First-principles data

Ti2RhC (11-20) in R-3m, #166, 4.4 Å slab by r2SCAN meta-GGA → electron work function 3.73 eV
MgIn7 in Fm-3m, #225, Ca_Mg defect, 1 in every 4 substituted by HSE06 hybrid DFT (remark: doubtful) → electronic DOS in a window of about ±0.4 eV centered on the Fermi energy 0.479 states/eV per atom
Mg2Sc2Pd5Pt7 in I-42m, #121 by optB86b-vdW → calculated VBM–CBM gap 0.00 eV
Hf2TiN2O3 in Amm2, #38, neutral Hf_Ti defect, calculated in a cell of 48 atoms by HSE06 hybrid DFT → calculated widest band gap in the vicinity of the Fermi level 3.379 eV, calculated HOMO-LUMO gap 3.379 eV
Sn2Pt2SSe7 in Cm, #8 by r2SCAN+rVV10 → formation energy from the elements -0.47 eV/atom
Cd4SnGe3As8 in C2 by DFT (PBEsol) → calculated VBM–CBM gap 0.00 eV
AuAg2In in I-4m2 by r2SCAN meta-GGA → formation energy from the elements -0.12 eV/atom
Mg8In3 (110) in C2/m, #12, 8.1 Å slab by r2SCAN meta-GGA → mean distance to the closest neighbouring atom 3.002 Å, geometric slab thickness excluding atomic radii 7.233 Å, smallest interatomic separation 2.946 Å
BaAgF5 in P-1, #2, O_F defect (site 2 of 5), 1 in every 20 substituted by HSE06 hybrid DFT → calculated HOMO-LUMO gap 2.970 eV, net spin magnetisation per cell 1 μB, maximum atom-resolved spin moment 0.911 μB
Co2NiPtB4 in Cm by HSEsol+SOC → calculated VBM–CBM gap 0.00 eV
CrNi5 (10-10) in P-62m, #189, 14.7 Å slab by DFT-LDA → net magnetic moment μ 0.09 Bohr magnetons per atom
MgNbCo2 in P4/mmm, (110) surface, 4.3 Å film by HSE06 hybrid DFT (remark: doubtful: it includes the strain energy of another functional's geometry) → E_surf 2.02 J/m²
MnBiO4, (110) film, about 8 Å thick (on the ordered crystal's own axes), with Se for the outermost O by r2SCAN meta-GGA → electron work function 5.54 eV
HgZn3SSe3 (010) in Cm, #8, 6.0 Å slab by DFT (PBEsol) → conduction band minimum below the vacuum level 4.08 eV
TaWMo2 in P4/mmm, #123 by r2SCAN meta-GGA → calculated VBM–CBM gap 0.00 eV
Li (elemental lithium), (0001)-oriented film, ca. 15 Å thick, outermost lithium exchanged for manganese by TASK → electron work function 3.21 eV
HfPd2Au in P4/mmm, #123 by r2SCAN meta-GGA → lattice parameter a 3.447 Å, lattice parameter c 5.707 Å, crystallographic density Dx 14.40 g/cm³, mean distance to the closest neighbouring atom 2.820 Å, smallest interatomic separation 2.816 Å
YSc2N3 in P21/m, (100) surface, 16.9 Å film by HSE06 hybrid DFT → calculated VBM–CBM gap 0.91 eV
VPd2Au2 (110) in I4/mmm, #139, 7.8 Å slab by r2SCAN meta-GGA → electron work function 4.89 eV
MgOsO4, (010)-oriented film, ~13 Å thick ({110} of the parent tetragonal lattice), outermost O replaced by Se by HISS (remark: doubtful: this k-mesh is coarse for a metal) → electron work function 5.80 eV
CaSnP2O8 in C2/m, #12, Sb_P defect, 1 in every 6 substituted by optB88-vdW → calculated widest band gap in the vicinity of the Fermi level 2.977 eV, calculated HOMO-LUMO gap 2.977 eV
SrRuFeGe2 in I-4m2, #119 by r2SCAN meta-GGA → average volume per atom 18.7 Å^3/atom
BaPtPdAl2 in Cmme by HISS → electronic DOS in a window of about ±0.2 eV centered on the Fermi energy 0.527 states/eV per atom
Ca2CuN2 in I4/mmm, #139, neutral Cu_i defect, 25-atom simulation cell, with respect to the elemental phases by HSE06 hybrid DFT (remark: doubtful: it includes the strain energy of another functional's geometry) → defect formation enthalpy ΔHf 1.04 eV